Simulation summary

When Ru at the symmetric Σ5 (310)[001] tilt GB in Mo (bcc) (substitutional at Mo site, 6.37 solute atoms/nm²) is calculated with DFT (r2SCAN), the shortest Ru-Mo distance is 2.46 Å, the shortest Ru-Ru distance is 3.15 Å, the Bader charge of the Ru solute is -0.74 e and the expansion normal to the boundary, relative to the clean one is -0.07 Å.